| crystal | space group | case | functional | remark | E_seg per Y atom (bulk → relaxed cleavage surface, negative values weaken cohesion) [eV] | relative change in relaxed work of separation with respect to the pure crystal [%] | Griffith work of fracture after relaxation (both fracture surfaces together) [J/m^2] |
|---|---|---|---|---|---|---|---|
| GaN | P6₃mc | cleavage fracture on a (10-10) plane decorated with Y_Ga substitutional defects, hexagonal wurtzite, yttrium sheet concentration 1.51 atoms per nm² or 1 for every 4 primitive 2D cells, uncharged cell, split between atomic planes spaced 1.84 Å, each surface exposing both Ga and N | r2SCAN meta-GGA | not checked against measurements | -1.45 | -9.5 | 3.36 |